Simulation summary

Compound, Symmetry, System, Functional, Remark, Isotropic hyperfine constant a(²⁹Si) [MHz], Anisotropic ²⁹Si hyperfine constant b (A∥ = a + 2b) [MHz]
diamond cubic Si, Fd-3m, "Se on Si's site next to a vacancy of Si, charge +1, spin 1/2, about Cs symmetry, nucleus: Si with 3 Si at 2.34 Å, with the most spin", DD-PBE0 on HSE06 geometries, the isotropic part lacks core polarization, -261, -51.8
4H-SiC, P63mc, "vacancy of C next to a vacancy of C, 4H polytype, charge +1, spin 1/2, on the hexagonal site of C and the quasi-cubic site of C, about Cs symmetry, nucleus: Si with 2 C at 2.02 to 2.03 Å and 3 Si at 2.38 to 2.64 Å, 2.62 Å from the atom with the most spin", PBEsol on HSE06 geometries, the isotropic part lacks core polarization, 40.8, -7.23